[GLLB-SC] HfSnN2 (No. 46): CBM effective mass = 0.53 m_0